Simulation summary

triclinic Sc₂Si₄O₁₁ [P-1], uniaxial [100] strain of -1.6%
functional: r²SCAN+D3(BJ)
electron effective mass m*: 1.55 mₑ

monoclinic C₆H₁₄S₅ [C2], at 3 GPa
functional: MS-B86bl
electron effective mass m*: 1.17 mₑ

monoclinic W₄S₂Te₃Se₃ [Pm]
functional: r²SCAN+rVV10
electron effective mass m*: 0.51 mₑ

trigonal RbAgPtF₆ [P312]
functional: r2SCAN
remark: doubtful
electron effective mass m*: 5.28 mₑ

rhombohedral NaYbO₂ [R-3m]
functional: r2SCAN
electron effective mass m*: 0.40 mₑ

ScBi2FeO6 [R-3]
functional: LAK
remark: doubtful
electron effective mass m*: 1.90 mₑ

tetragonal ordered In₀.₅Al₀.₅S [I-42d]
functional: LDA
remark: doubtful: it relaxed to a cell whose proportions differ from the given one's by over 8%
electron effective mass m*: 0.32 mₑ

monoclinic Y₂C₃N₆ [C2/m], +2.4% (001) biaxial strain, out-of-plane dimension fixed
functional: PBEsol
electron effective mass m*: 0.78 mₑ

trigonal InGa₃Al₄N₈ [P3m1], at 3 GPa
functional: HSE06
electron effective mass m*: 0.37 mₑ

high-temperature La₂WO₆, -2.25% (001) biaxial strain, out-of-plane dimension fixed
functional: rev-vdW-DF2
electron effective mass m*: 1.48 mₑ

rhombohedral KSbF₆ [R-3]
functional: HSE06
electron effective mass m*: 0.78 mₑ

tetragonal Be₄ZnSe₅ [I-4m2]
functional: mBJ
remark: doubtful
electron effective mass m*: 0.43 mₑ

triclinic C₁₁H₂₄Cl₆Ga₂Te₂ [P-1], at 1 GPa
functional: HSE06+D3
remark: doubtful
electron effective mass m*: 2.35 mₑ

monoclinic GaVO₄ [C2/m]
functional: OFR2
remark: doubtful
electron effective mass m*: 1.78 mₑ

monoclinic C₇H₅As [Pc]
functional: TASK
electron effective mass m*: 2.90 mₑ

hexagonal CsPbCO₃H [P-6m2]
functional: LDA
electron effective mass m*: 0.10 mₑ

monoclinic C₂H₆Hg₂O₆S₂ [C2/c], at 3 GPa
functional: HSE06+D3(BJ)
electron effective mass m*: 0.65 mₑ

MgCd2ZnTe4 [Pmm2]
functional: PBEsol
electron effective mass m*: 0.09 mₑ

monoclinic C₄Cl₂F₆Te [C2/c]
functional: SG4
remark: doubtful
electron effective mass m*: 4.19 mₑ

monoclinic Se₂S [P2₁], -2.4% (001) biaxial strain
functional: HSE06+D3
remark: doubtful
electron effective mass m*: 0.56 mₑ

rhombohedral GaAl₄P₄As [R3m], +2.4% [0001]/[11-20] shear strain
functional: LDA
electron effective mass m*: 0.33 mₑ

hexagonal Sb₂O₃ [P6₃mc], at 4 GPa
functional: MS-B86bl
electron effective mass m*: 0.38 mₑ

orthorhombic C₄H₁₂Si [Pnma], at 2 GPa
functional: rVV10
electron effective mass m*: 0.57 mₑ

trigonal InAl₃B₂N₆ [P3m1], at 10 GPa
functional: optB88-vdW
electron effective mass m*: 0.84 mₑ

orthorhombic Cd₃STe₂ [Imm2]
functional: SOGGA
electron effective mass m*: 0.07 mₑ

monoclinic Ba₄Zn₂PNAs₂ [Pm]
functional: BLYP+D3(BJ)
remark: doubtful
electron effective mass m*: 0.32 mₑ

Cd6S5Se [R3m]
functional: r2SCAN
electron effective mass m*: 0.14 mₑ

CO₂-III, at 2 GPa
functional: rVV10
electron effective mass m*: 0.74 mₑ

β-Zn₂V₂O₇ [C2/m], -4.5% (001) biaxial strain
functional: LDA (VWN)
electron effective mass m*: 1.20 mₑ

C7H8S [P21]
functional: r²SCAN+D4
electron effective mass m*: 1.43 mₑ

triclinic C₄Cl₄S₃ [P-1]
functional: GLLB-SC
electron effective mass m*: 2.44 mₑ

CsMg3ZnPAs2 [Pmm2]
functional: r2SCAN
electron effective mass m*: 0.29 mₑ